DFT results

Zr6NiGe2 [P-62m] / r²SCAN / E_f: -0.61 eV atom⁻¹